| formula | symmetry | case | theory | remark | electron affinity χ [eV] |
|---|---|---|---|---|---|
| cesium hexachlororuthenate(IV) | #225 | (110) surface, 7.2 Å film | HSE06 | - | 5.14 |
| Ga<sub>2</sub>SSe | #8 | isolated sheet, 1 layer | PBEsol+D3(BJ) | doubtful | 3.71 |
| Ca<sub>2</sub>MgSe<sub>3</sub> | #71 | (100) surface, 4.0 Å film | PBEsol+D3(BJ) | - | 2.63 |
| Ga<sub>2</sub>O<sub>7</sub>Si<sub>2</sub> | #14 | (010) surface, 14.1 Å film | HSE06 | - | 4.26 |
| Cd<sub>2</sub>HgO<sub>3</sub> | #166 | (11-20) surface, 5.1 Å film | HSE06 | - | 4.08 |
| Br<sub>2</sub>INa | #194 | (11-20) surface, 4.6 Å film | LDA | - | 4.71 |
| MgC2 | - | (110) film, about 14 Å thick | r2SCAN | - | 3.96 |
| FeNiSe<sub>4</sub> | #14 | (001) surface, 11.5 Å film | HSE06 | doubtful | 4.44 |
| AgBS2 | - | (100) film, about 13 Å thick (on the ordered crystal's own axes) | LDA | - | 4.43 |
| AgAuK<sub>2</sub>S<sub>2</sub> | #12 | (100) surface, 12.1 Å film | HSE06 | - | 1.66 |
| PdN2O6 | P21/c | sheet, 1 layer | v2-sregTM | - | 5.26 |
| Ba3Cu2O5 | Immm | (010) surface, 6.1 Å film | PBEsol | - | 2.96 |
| CdPo | F-43m | (110) surface, 9.5 Å film | LDA | - | 4.36 |
| In3Te2 | R-3m | (11-20) surface, 4.3 Å film | HSE06 | doubtful | 4.65 |
| PtS<sub>6</sub>SnTi | #146 | isolated sheet, 4 layers | LDA | doubtful: the cells may differ in a second way, such as a distortion that only some of them made, so their differences needn't come from the stated change | 5.97 |
| F<sub>6</sub>RhZn | #148 | (10-10) surface, 5.8 Å film | r2SCAN | - | 7.94 |
| HfO<sub>6</sub>SiSn<sub>2</sub> | #146 | isolated sheet, 4 layers | optB88-vdW | doubtful | 2.42 |
| I<sub>2</sub>NbSSe | #2 | isolated sheet, 2 layers | rVV10 | - | 4.02 |
| inverse trirutile Cr<sub>2</sub>O<sub>6</sub>W | #136 | (100) surface, 6.8 Å film | HSE06 | not the ground state | 5.38 |
| Bi<sub>2</sub>Li<sub>4</sub>Sr | #166 | (11-20) surface, 9.5 Å film | HSE06 | - | 2.83 |
| Cl<sub>2</sub>HRb<sub>3</sub> | #164 | (11-20) surface, 9.0 Å film | PBEsol | - | 1.02 |
| BrK<sub>3</sub>O | #127 | (100) surface, 10.9 Å film | r2SCAN | - | 0.64 |
| CF<sub>2</sub>Y<sub>2</sub> | #164 | (11-20) surface, 5.4 Å film | PBEsol | - | 2.49 |
| Cs4KAu5 | P4/mmm | (110) surface, 8.8 Å film | HSE06 | - | 2.38 |